formula & space group & case & theory & remark & γ_surf [J m⁻²] & experiment \\
\hline
rock-salt SrS & Fm-3m & (001) surface, 17.9 Å film & PBE+D3(BJ) & - & 0.59 & - \\
B2 NiAl & Pm-3m & (110) surface, 10.1 Å film & PW91 & doubtful: it includes the strain energy of another functional's geometry & 1.48 & - \\
(110)-oriented fluorite-type PtAl2 surface & - & 10.5 Å film & PET-MAD-S 1.6 (machine-learned potential) & - & 1.43 & - \\
(001)-oriented Ta2NbGe6 surface & C222 & 13.5 Å film & PET-OMAD-S (machine-learned potential) & - & 1.76 & - \\
(110)-oriented Zr2CO surface & P4/mmm & 9.2 Å film & PBE & doubtful: it includes the strain energy of another functional's geometry & 1.22 & - \\
(010)-oriented Ga2AlAs2Sb surface & Imm2 & 8.3 Å film & PBEsol+D3(BJ) & doubtful: it includes the strain energy of another functional's geometry & 0.89 & - \\
(11-20)-oriented Li2Zn2PAs surface & R3m & 4.1 Å film & PET-OMat-S (machine-learned potential) & - & 0.43 & - \\
(10-10)-oriented ε-TaN surface & P-62m & 10.5 Å film & MACE-MPA-0 (machine-learned potential) & - & 2.67 & - \\
(111)-oriented AuBi2 surface & Fm-3m & 4.1 Å film & PBE & - & 0.34 & - \\
(10-10)-oriented ZrN surface & P6_3/mmc & 11.0 Å film & PBEsol & - & 1.75 & - \\
Na2Zn & I4/mcm & (101) surface, 11.2 Å film & PBE & - & 0.28 & - \\
(100)-oriented Fe3CoNi3 surface & Imm2 & 3.7 Å film & PBEsol & - & 2.70 & - \\
(100)-oriented LaRhGe3 surface & I4mm & 4.4 Å film & PBEsol & - & 1.17 & - \\
(0001)-oriented trigonal Te surface & - & 6.0 Å film & r2SCAN & - & 0.29 & - \\
(110)-oriented rock salt LaTe surface & - & 11.3 Å film & SevenNet-l3i5 (machine-learned potential) & - & 0.56 & - \\
(100)-oriented RuNiGe2 surface & Pmn2_1 & 9.4 Å film & LDA & doubtful: it includes the strain energy of another functional's geometry & 1.97 & - \\
(001)-oriented MnP-type NiGe surface & - & 5.7 Å film & PBEsol & - & 1.62 & - \\
(110)-oriented α-Al surface & - & 8.5 Å film & EAM (force field) & - & 1.03 & Al (Fm-3m): mean surface energy 0.98 J/m² (solid-vapor surface) \\
(110)-oriented TaC surface & F-43m & 5.0 Å film & PET-OMat-S (machine-learned potential) & - & 1.95 & TaC (phase not stated): mean surface energy 1.29 J/m² (1373 K) \\
(10-10)-oriented ScInN2 surface & R-3m & 4.7 Å film & PET-OMat-S (machine-learned potential) & - & 2.12 & - \\
(11-20)-oriented Ga2AlAsSb2 surface & P3m1 & 6.4 Å film & PBEsol & - & 0.61 & - \\
HfGeN2O & Cc & (010) surface, 9.3 Å film & TPSS & doubtful: it includes the strain energy of another functional's geometry & 1.35 & - \\
(001)-oriented rutile HfO2 surface & - & 14.6 Å film & SevenNet-0 (machine-learned potential) & - & 1.80 & - \\
(10-11)-oriented GeSb2Te4 surface & R-3m & 11.0 Å film & WC & doubtful: it includes the strain energy of another functional's geometry & 0.41 & - \\
beta-Si3N4 & P63/m & (0001) surface, 7.3 Å film & WC & - & 3.00 & Si3N4 (phase not stated): mean surface energy 1.8 J/m² (clean powder) \\
(11-20)-oriented WC-type NbN surface & - & 4.4 Å film & PBE & doubtful: it includes the strain energy of another functional's geometry & 2.91 & - \\
(11-20)-oriented In2NP surface & P3m1 & 5.8 Å film & PBE & - & 0.54 & - \\
Li2NbBiO6 & R-3 & (11-20) surface, 7.9 Å film & MACE-MPA-0 (machine-learned potential) & - & 0.72 & - \\
(010)-oriented TiIrSi2 surface & P2_1/m & 8.0 Å film & PET-MAD-S 1.6 (machine-learned potential) & - & 1.45 & - \\
(001)-oriented Co2AlBi surface & P2_1 & 10.0 Å film & PBEsol & doubtful: it includes the strain energy of another functional's geometry & 1.12 & - \\
(11-20)-oriented SnCdTe2 surface & R-3m & 6.5 Å film & MACE-MPA-0 (machine-learned potential) & - & 0.30 & - \\
(11-20)-oriented Cs2O surface & R-3m & 8.5 Å film & PET-OMAD-S (machine-learned potential) & - & 0.15 & - \\